DFT results

1. [ScBr(H₂O)₅]²⁺(aq), six-coordinate octahedral, total spin 0: ωB97M-V/SMD//B3LYP-D4 with no outer waters Wiberg bond order from Sc to Br 0.86, lowest Wiberg bond order from Sc to water 0.35, highest Wiberg bond order from Sc to water 0.40